Calculated properties

crystal; space group; system; method; remark; theoretical largest gap near E_F [eV]
triclinic calcium copper tungsten oxide CaCuW₂O₈; #2; neutral missing oxygen atom (site 3 of 4), 36-atom simulation cell; HSE06; doubtful; 1.537